Calculated properties

| Compound | Case | Functional | Remark | ΔBE(Mg 2p) vs. defect-free bulk [eV] | Initial-state term of ΔE<sub>B</sub>(Mg 2p) (defective minus perfect crystal) [eV] | Screening contribution to the Mg 2p binding-energy shift with respect to the pristine crystal [eV] |
|---|---|---|---|---|---|---|
| MgO | B<sub>Mg</sub>–V<sub>Mg</sub> complex, charge -1, atom: Mg with 6 O at 2.02 to 2.53 Å, 3.9 Å from the defect | r²SCAN ΔSCF | such values missed their lab check, which had only other elements; the frozen core may make Mg's shifts 10 to 20% too large | 0.20 | 0.20 | 0.00 |